We ran r²SCAN+rVV10 on the band of the bend of CH bonded to two C and Ru (mixed with the C-C stretch of CH bonded to two C and Ru; the 2nd highest in wavenumber of 3 such; 3 modes per cell) at the reacting site before the step O-Ru(EtCp)* + N2H4 → O-Ru(NHNH2)* + EtCpH (earlier: Ru(EtCp)(dmpd) binds at O-H and loses dmpd as Hdmpd; dmpd = 2,4-dimethylpentadienyl) on α-cristobalite SiO₂(101) slab bearing 4.9 single silanols (≡Si-OH) per square nanometer of surface (slab model with a cell area of 1.6 nm²) (remark: such values missed their lab check in r2SCAN+rVV10) and found that its harmonic wavenumber of the band's lowest mode is 1016 cm-1 and its harmonic wavenumber of the band's highest mode is 1069 cm-1.
When the band of the antisymmetric C-H stretch of CH3 bonded to Si (6 modes per cell) at the reacting site after the step SiMe3(NMe2) → SiMe3* + NMe2* on Ru(0001), with a quarter layer of O in hcp hollows (2×2) (1.0 nm² cell) is calculated with r²SCAN+rVV10 (remark: such values missed their lab check in r2SCAN+rVV10; the product may have lower forms), the harmonic wavenumber of the band's lowest mode is 3080 cm-1 and the harmonic wavenumber of the band's highest mode is 3099 cm-1.